Calculations on the (10-2) surface of Nb10O23 (C2/m) with r2SCAN yield a work function of 4.67 eV.
Calculations on a (010)-oriented PdHf surface (Cmcm) with r2SCAN yield a work function of 4.06 eV.